Computed values

tetragonal ordered ZnTe₀.₂Se₀.₈ in #119 / DFT-HSE06 / Young's modulus of elasticity: 72.3 GPa / modulus of rigidity (G): 28 GPa / B0: 58 GPa
wurtz-stannite CdCu₂S₄Si / DFT-HSE06 / Young's modulus of elasticity: 78.7 GPa / modulus of rigidity (G): 30 GPa / B0: 72 GPa / universal elastic anisotropy index A^U: 0.22
rhombohedral ordered Ga₀.₅Al₀.₅As₀.₅P₀.₅ in #160 / DFT-r2SCAN / Young's modulus of elasticity: 125 GPa
stannite CuGaSe₄Zn₂ in #121 / DFT-HSE06 / Young's modulus of elasticity: 77.6 GPa / modulus of rigidity (G): 30 GPa / B0: 63 GPa